Computed values

CaCo3O(PO4)3 [P21/m, monoclinic] by r2SCAN+U -> largest atomic moment 3.02 μB, magnetisation 0.00 T